DFT results

| Crystal | Symmetry | System | Functional | Remark | Result |
|---|---|---|---|---|---|
| H-terminated Si(001)-(2×1) with a subsurface P neighbour (one atom, just below the reaction site) | - | reaction SiCl2(g) + H* → SiHCl2* (insertion in a surface bond) at a surface Si atom, A = 2.36 nm² per surface cell | transition-state theory on RPBE//r²SCAN+rVV10 | not checked against measurements; a barrierless path may exist; its electronic state is in doubt; other bonds change too | log10 of the reaction rate per free site in s⁻¹ from the gas at 1 Torr and 400 °C 0.4; log10 of the reaction rate per free site in s⁻¹ from the gas at 1 Torr and 600 °C 0.7; log10 of the reaction rate per free site in s⁻¹ from the gas at 1 Torr and 800 °C 1.0; log10 of the reaction rate per free site in s⁻¹ from the gas at 1 Torr and 1000 °C 1.2 |
| fourth transition state in the aqueous cleavage of the Si-N bond of Si(NH2)2F-NHSiH3 (a cluster model of silicon nitride) by F⁻ | - | 3 further explicit waters, etchant at 1 mol/L, associative path; at this point: H transfer | B3LYP-D4/C-PCM | - | d(Si–N) for the bond to the leaving group 1.931 angstrom; magnitude of the unstable-mode frequency 999 cm-1 |
| C solute at the (101̄2)[12̄10] symmetrical tilt grain boundary in hcp Ru | - | Γ = 1/0.69 atoms/nm² | RPBE | the same calculation in r2SCAN missed its lab check | impurity segregation energy at the preferred site with respect to an interstitial position in bulk Ru (negative = exothermic) -0.70 eV |
| InGaZnO₄ quenched into the amorphous state at 3 K ps⁻¹ | - | Zn atom (bonded to 4 O; 2.54 Å from the defect) at an O vacancy (charge +2; the missing O was bonded to 1 In, 1 Ga and 2 Zn; nearest metals Ga at 1.9 Å, In at 2.1 Å, Zn at 2.5 Å, Zn at 2.5 Å and In at 3.7 Å) | r2SCAN | not checked against measurements; a learned potential made the glass; without the cell's charged background, about 0.2 eV higher per unit of positive charge; with the core hole its sign may differ | Zn 1s binding energy shift without final-state effects, relative to the Zn average in the defect-free film 0.57 eV; Zn 1s BE shift (initial state only, same atom, defective minus pristine) 0.61 eV |
| o-HfO₂ (Pca2₁, polar) | - | (001) thin film under +2% biaxial strain | LDA | not checked against measurements | cell parameter a 5.286 angstrom; b lattice parameter 5.077 angstrom; lattice constant c 4.934 angstrom |
| AlMeCl2 adsorbed on bare W(110) | - | coverage 0.88 per nm², intact | r²SCAN+rVV10 | at best metastable, as a reacted form is lower in r2SCAN+rVV10 | shortest Al_ads–W_surf bond distance 2.72 angstrom; shortest Cl_ads–W_surf bond distance 2.55 angstrom; largest change in Al-Cl bond length on adsorption 0.202 angstrom; largest change in Al-C bond length on adsorption 0.024 angstrom; largest change in C-H bond length on adsorption 0.003 angstrom |
| gas-phase dissociative electron attachment e⁻ + NEt2 → CH3CHNCH2CH3 + H⁻ | - | parent molecule: diethylaminyl radical | PBE0-D3(BJ)//ωB97X-D3(BJ) | not checked against measurements | thermodynamic energy threshold E_thr at 0 K 0.77 eV |
| 5-layer stack of GaSe in AbbA BccB AbbA BccB AbbA stacking | - | stacking notation starts at the bottom, capitals mark anions | rev-vdW-DF2 | not checked against measurements | site-averaged electrostatic potential difference φ_2 − φ_1 (layers indexed bottom to top) -13.2 mV; site-averaged electrostatic potential difference φ_3 − φ_2 (layers indexed bottom to top) 27.6 mV; site-averaged electrostatic potential difference φ_4 − φ_3 (layers indexed bottom to top) -27.6 mV; site-averaged electrostatic potential difference φ_5 − φ_4 (layers indexed bottom to top) 13.2 mV |
| HBr on Ir(111) precovered with 0.25 ML O in fcc sites, (2×2) cell | - | molecularly adsorbed at 0.98 per nm² | vdW-DF2 | not checked against measurements; at best metastable, as a reacted form is lower in r2SCAN+rVV10 | electronic adsorption energy ΔE_ads, exothermic negative -0.36 eV |
| magnesium oxide | Fm3̄m, no. 225 | fully relaxed (111)[11̄0] shear deformation | r2SCAN | past the first instability in r2SCAN | true shear stress at a shear strain of 17.5% 17.0 GPa; true shear stress at a shear strain of 21% 18.4 GPa; true shear stress at a shear strain of 24.5% 19.1 GPa; true shear stress at a shear strain of 26.2% 19.2 GPa; true shear stress at a shear strain of 28% 19.1 GPa; true shear stress at a shear strain of 31.5% 18.6 GPa |
| In-Ga-Zn oxide (amorphous, 1:4:1 metal atomic ratio) | - | Zn atom (bonded to 5 O; 2.45 Å from the defect) at interstitial H (charge +1; as a hydroxyl; nearest metals Ga at 2.3 Å, Zn at 2.5 Å, Ga at 2.5 Å, Ga at 2.5 Å and Zn at 2.8 Å) | r2SCAN | such values missed their lab check; a learned potential made the glass | ⁶⁷Zn NMR quadrupolar coupling parameter C_Q 9.1 MHz; EFG asymmetry parameter η 0.27 |
| hafnium | P6₃/mmc, no. 194 | I2 stacking fault on (0001), εzz = +3% (z ∥ plane normal), enthalpy at the corresponding fixed σzz | LDA on r²SCAN geometries | not checked against measurements | fault energy per unit area 303 mJ/m² |
| La2Rh7 | R-3m | r2SCAN structure | r2SCAN | - | average Fermi velocity 3.25 ×10⁵ m/s |
| bare Pt(111) surface | - | N atom (in C2H6N; bonded to 2 C, and to 2 Pt of the surface) of the adsorbed product of the step SiMe3(NMe2) → SiMe3* + NMe2*, surface concentration Γ = 0.94 nm⁻² | r²SCAN ΔSCF on r²SCAN+rVV10 geometries | not checked against measurements; the program warned about the relaxation's electronic state; the product may have lower forms | N 1s BE shift from N attached to 2 C and one Si in TMSDMA vapor, after addition of the adsorbate-free substrate's work function 0.55 eV; initial-state contribution to the N 1s core-level shift relative to N bonded to 2 C and Si in gas-phase SiMe3(NMe2), with the work function of the adsorbate-free surface added 4.34 eV; ΔBE_final(N 1s) (screening term, vs N bonded to 2 C and Si in gas-phase Me3SiNMe2, adsorbate-free surface WF added) -3.79 eV |
| asymmetric 50.1° grain boundary (2 -3 0)/(-2 8 -7) (Σ39) in fcc Cu | - | - | r2SCAN | not checked against measurements; a lower structure may exist | grain boundary energy 0.94 J/m2 |
| Al(C₂H₅)₃* → Al(C₂H₅)₂* + C₂H₅* on the Al/Sc-terminated Al₃Sc(111) surface with 16.4 preadsorbed Al atoms/nm² | - | in-plane cell area 1.16 nm² | harmonic transition-state theory on RPBE//rev-vdW-DF2 | may be too fast, as any rise to the separated fragments isn't counted | log10 of the reaction probability per gas-surface collision at 300 °C -5.2 |
| [Cr(H₂O)₆]³⁺(aq) + C₆H₅N₃(aq) ⇌ [Cr(C₆H₅N₃)(H₂O)₅]³⁺(aq) + H₂O | - | ligand, in any protonation state: benzotriazole | PBE0-D3(BJ)/SMD//B3LYP-D4 with no outer waters | the same calculation in ωB97M-V/SMD missed its lab check; the method's mean absolute error on like measurements is 8.8 log units | log K for binding at 25 °C 2.2 |
| BSG (Si₃₀B₈O₇₂, B:Si = 4:15) | - | reaction B-O + HF → B-F + H-O of one molecule with one B-O bond, activated complex at one representative 1.36 Å bond, target B linked to 3 O, leaving-group O linked to 1 B and 1 Si at 125° to that bond | r²SCAN+rVV10 | the glass is a bond-switching model; the attacked bond doesn't fully break | atoms-in-molecules (AIM) charge on the B undergoing attack 2.44 e; net Bader charge on the departing O -1.55 e; net atomic charge of the molecule's F from Bader analysis -0.77 e; net Bader charge on the transferring H 0.68 e |
| a-Al₂O₃ (7.2 OH/nm²) | - | reaction O-H* + GaMe3 → O-GaMe2* + CH4 (GaMe3 = trimethylgallium) at a full inhibitor layer of (dimethylamino)trimethylsilane (bound by SiMe3(NMe2) + H* → SiC3H9* + C2H7N; 2.7 per nm²), less one molecule per cell,, A = 1.11 nm² per cell | ωB97M-V//r²SCAN+rVV10 | not checked against measurements; one patch of a glass that a learned potential made; the slab has a lower form | apparent activation energy relative to the separated reactants -0.79 eV; activation energy from the adsorbed state 0.51 eV; inhibitor-induced shift in transition-state energy (inhibited minus uninhibited surface, each at its best site) -0.06 eV; energy of the adsorbed products relative to the separated reactants -2.71 eV; ΔE_rxn (separated reactants → separated products) -2.43 eV |
| cyclo[C(CH₂CH₃)(SiI₂)CHCHCHCH](a) → cyclo[C(CH₂CH₃)(SiI)CHCHCHCH](a) + I(a) step on a NiSi₂(111) slab with Si termination | - | - | rev-vdW-DF2 | - | r(Si···I) of the scissile bond in the transition structure 3.34 angstrom; imaginary frequency of the transition state (magnitude, rigid slab) 81 cm-1; net QTAIM charge on the adsorbate in the transition state -1.46 e; change in forward activation energy on including zero-point energy -0.02 eV |
| parallel-stacked bilayer InSe in the AbbA BccB configuration | - | stacking notation starts at the bottom, capitals mark anions | optB86b-vdW | not checked against measurements | vacuum-aligned VBM (upper-side vacuum) -5.824 eV; CBM vs. vacuum (top surface) -4.793 eV |
| the aqueous cleavage of the Si-H bond of Si(OSiH3)3-H (a cluster model of silicon's native oxide) by H2F3⁻ | - | 3 further explicit waters, etchant at 1 mol/L, associative path | r²SCAN-D4/SMD//B3LYP-D4 | this method missed its lab check; the change with temperature is unreliable; B3LYP-D4 and ωB97M-V disagree, so the saddle may be misplaced | log10 of the reaction rate per bond in 1/s from the Eyring equation at 80 °C with 1 M etchant 1.0 |
| Zn and Sn co-doped wurtzite GaN (4.17% and 4.17% of cation sites, respectively) | - | stress-free, Ga₄₄Zn₂Sn₂N₄₈ SQS supercell, one configuration | r2SCAN | the same calculation in r2SCAN+rVV10 missed its lab check | basal-plane high-frequency permittivity ε∞,11, 3 ∥ c 5.52; ε∞,∥ 5.69 |
| Sn in place of one Mo atom 3.0 Å below the Mo(100) surface | - | - | r²SCAN+rVV10 on rescaled rev-vdW-DF2 geometries | the same calculation in rev-vdW-DF2 missed its lab check on pure metals | substitutional energy of Sn at the Mo site (reference states: crystalline α-Sn and Mo) 0.51 eV; ΔE_seg (this site minus the equivalent site at 4.6 Å depth) -0.46 eV |